{"formula": "aqueous Si-O bond cleavage of Si(OH)₃-OAl(OH)₃⁻ (Al silicate cluster model) by H₃PO₄", "case": "3 additional explicit water molecules, 1 M etchant, associative pathway, not the lowest path found", "xc": "ωB97M-V/C-PCM//B3LYP-D4", "remark": "this method missed its lab check; the metal has fewer neighbors than in many solids, so may react far more easily than its film; the metal may hold too few waters; forms with a further bridge, which can be much lower, were left out", "Gibbs free energy barrier at 25 °C (largest rise from the reactants or any preceding minimum) [kJ mol⁻¹]": 80.2}
{"formula": "gas-phase formation of Si(CH₃)₂(OCH₃)₂ and CH₄ from Si(CH₃)₃(OCH₃) and CH₃OH by protonolysis", "xc": "transition-state theory with Eckart tunneling on CCSD(T)//ωB97X-D3(BJ)", "remark": "the same calculation in ωB97M-V missed its lab check on rates", "log10 rate constant (cm3 molecule-1 s-1, 100 °C, high-P limit)": -38.5, "log10 rate constant (cm3 molecule-1 s-1, 200 °C, high-P limit)": -33.6, "log10 rate constant (cm3 molecule-1 s-1, 300 °C, high-P limit)": -30.3, "log10 rate constant (cm3 molecule-1 s-1, 400 °C, high-P limit)": -28.0}
{"formula": "the reaction CH3NCH2CH(CH3)O* → CH3CHCH2NCH3* + O* on Al/Cu-terminated θ-CuAl2(101)", "xc": "RPBE//rev-vdW-DF2", "remark": "not checked against measurements; the surface itself rearranges", "energy of reaction with all species adsorbed separately [eV]": -0.48}
{"formula": "hexagonal 4H-SiC(112̄0), initially bare, with H adsorbed at 7.5 per nm²", "case": "1.07 nm² supercell", "xc": "HSE06//r2SCAN+rVV10", "remark": "r2SCAN+rVV10 missed its lab check on level shifts", "energy of the highest occupied electronic state in the slab's upper half, with the vacuum level at zero [eV]": -5.53, "LUMO energy of the top half of the slab with respect to the vacuum level [eV]": -3.31}
{"formula": "Ti₂AlC", "sg": "P6₃/mmc", "case": "iron interstitial (Feᵢ)", "xc": "optB86b-vdW on r2SCAN geometries", "remark": "not checked against measurements", "Fe defect formation energy (reference: elemental bulk Fe) [eV]": 1.22}
{"formula": "a-InGaZnO₄ obtained at a quenching rate of 270 K ps⁻¹", "case": "O atom (bonded to 1 In and 2 Ga; 3.25 Å from the defect) at an O vacancy with one H 2.3 Å away (charge -1; as H on metal; the missing O was bonded to 2 In and 2 Zn; the metals nearest to the vacant site are Zn at 1.6 Å, In at 1.8 Å, Zn at 1.9 Å, In at 2.3 Å and Ga at 3.4 Å)", "xc": "HSE06 on r2SCAN geometries", "remark": "such values missed their lab check; a learned potential made the glass; it may ionize in a larger cell; metals trap two of the electrons, and in HSE06 such forms are almost never as stable as charge +1", "¹⁷O quadrupole coupling constant (C_Q) [MHz]": 4.69}
{"formula": "zinc-blende aluminum arsenide", "sg": "F4̄3m", "case": "complex of beryllium replacing aluminum and an arsenic monovacancy (Be_Al–V_As), most stable geometry for each charge state", "xc": "HSE06", "remark": "not checked against measurements", "acceptor ionization energy (0/-) [eV]": 1.73, "shift per unit pressure of the (0/-1) defect level measured from the valence band edge, E_T − E_V [meV/GPa]": -22, "pressure dependence of the (0/-1) level depth below E_C, d(E_C − E_T)/dP [meV/GPa]": 1}
{"formula": "ordered GeSe₀.₂₅S₀.₇₅", "sg": "P1̄", "case": "chromium replacing germanium (Cr_Ge), ordered alloy, host site 2i (neighbors: 2 × S, 1 × Se, ⟨d⟩ = 2.48 Å)", "xc": "HSE06", "remark": "a charge may not be stable; this method missed its lab check on levels", "zero-phonon line (ZPL) for hole capture at q = -1 [eV]": 1.46, "d_FC (hole capture, initial charge state -1) [eV]": 0.30, "average phonon energy for hole capture in charge state -1 [meV]": 25, "Huang–Rhys factor (lower bound) for hole capture in the -1 charge state": 12.2, "classical barrier ΔE_b for non-radiative hole capture in the -1 charge state [eV]": 1.11, "peak photon energy emitted if hole capture by the -1 charge state is radiative [eV]": 1.16}
{"formula": "ordered Mg₀.₇₅Cd₀.₂₅Te", "sg": "P4̄3m", "case": "antimony replacing magnesium (Sb_Mg), atomically ordered alloy", "xc": "DD-RSH-CAM", "remark": "spin-orbit coupling matters here, and is left out; a charge may not be stable", "charge-state transition level (3+/2+) referenced to the VBM [eV]": 0.08, "charge-state transition level (3+/2+) under the CBM [eV]": 3.27, "charge-state transition level (-/2-) referenced to the VBM [eV]": 3.31, "charge-state transition level (-/2-) under the CBM [eV]": 0.05}
{"formula": "C", "sg": "Fd-3m", "case": "As on C's site next to Mg on C's site, charge 0, spin 1/2, about C3v symmetry, nucleus: Mg with 9 C at 1.82 to 2.19 Å and 1 As at 2.19 Å, part of the defect, 2.19 Å from the atom with the most spin", "xc": "r2SCAN on HSE06 geometries", "remark": "the isotropic part lacks core polarization", "isotropic hyperfine constant a(²⁵Mg) [MHz]": -34.1, "b(²⁵Mg) = (A∥ − a)/2 [MHz]": 0.04}
{"formula": "Ni_i in amorphous Ga₂O₃", "case": "q = +2, ensemble mean over amorphous models, lowest-energy site in each", "xc": "r²SCAN", "remark": "a learned potential made the glass", "net Bader charge of Ni [e]": 1.25, "net magnetic moment (spin) [μ_B]": 2}
{"formula": "amorphous Al2O3", "case": "one triplet O2 molecule, at one cell's bottleneck, centred 1.27 Å from the nearest atom of the undisturbed glass, closest contact O to O 2.14 Å", "xc": "r2SCAN+rVV10", "remark": "not checked against measurements; a learned potential made the glass; bonds of the glass change; the search can miss sites where the gas takes an electron or reacts; for the intact gas, which may also react with the glass; the gas only turns or shifts at the saddle; the gas is partly an ion, which semilocal DFT favours; the barrier is only a lower bound for its path; a lower path may be missing", "activation energy of permeability (peak of the lowest-barrier path across the glass, gas-phase reference) [eV]": 4.76, "energy barrier for diffusion along the easiest path through the glass (highest point minus lowest-energy site) [eV]": 4.35, "zero-point contribution to the permeation barrier [eV]": 0.05}
{"formula": "the reaction acac* → CH3C(CH)O* + CH3CO* on Al/Ru-terminated RuAl(110)", "case": "acac: acetylacetonate", "xc": "optB88-vdW//rev-vdW-DF2", "remark": "not checked against measurements", "energy of reaction with all species adsorbed separately [eV]": -0.30}
{"formula": "bare (110)-oriented tantalum surface", "case": "ordered monolayer of the alkyne C8H6 (R-C≡CH → RCC* + ½ H2, R = phenyl)", "xc": "r2SCAN+rVV10 on rev-vdW-DF2 geometries", "remark": "this kind of calculation missed its lab check", "most favourable monolayer density in terms of energy per molecule (of 3.72, 4.35 and 5.21) [molecules/nm²]": 3.72}
{"formula": "ordered Hf₀.₅Zr₀.₅O₂", "sg": "Pc", "case": "complex of fluorine replacing oxygen and silicon replacing hafnium (F_O–Si_Hf), polar orthorhombic phase, Hf and Zr in alternate (001) planes, charge 0, spin 1/2, on the O site with 2 Hf and 1 Zr at a mean 2.11 Å, about C1 symmetry, nucleus: O with 1 Si at 1.72 Å, 2 Zr at 2.28 to 2.30 Å and 1 Hf at 2.34 Å, 1.72 Å from the atom with the most spin", "xc": "r2SCAN on HSE06 geometries", "remark": "this charge is never the stable one; in a test radical the isotropic part was over 25% off the all-electron value", "¹⁷O isotropic hyperfine coupling constant [MHz]": -60.1, "anisotropic ¹⁷O hyperfine coupling constant b (A∥ = a + 2b) [MHz]": -7.65}
{"formula": "h-BN", "sg": "P63/mmc", "case": "Si on B's site next to interstitial H, at the measured lattice, charge 0, atom: N with 2 B at 1.43 Å and 1 Si at 1.68 Å, 1.7 Å from the defect", "xc": "r²SCAN", "net Bader charge on N in the ground state [e]": -2.26, "defect-induced change in the Bader charge on nitrogen [e]": -0.04}